Computed values

Formula  System  Method  Rise of the W (at 107.4 fs) [Å]  Rise of the W (at 132.34 fs) [Å]  Rise of the W (at 164.15 fs) [Å]  Rise of the W (at 198.2 fs) [Å]  Rise of the W (at 233.77 fs) [Å]
initially bare W(110), then modified (added O: 10.6 per nm²)  recoil ejection of W from the surface, kick along the outward normal to the W atom, which has 10 W-W and 3 W-O bonds to the surface and lies 1.16 Å below the highest atom, 0.85 nm² cell at 0 K, one trajectory after a recoil of 17.97 eV  r²SCAN molecular dynamics  3.53  4.01  4.53  5.04  5.54